LDA predicts that Rb2KVO8 [I-42m] has a theoretical smallest direct gap of 1.220 eV.
r2SCAN+D3(BJ) predicts that Cu2Ca3O4Cl2 [I4/mmm] has a volume of 14.1 Å³/atom.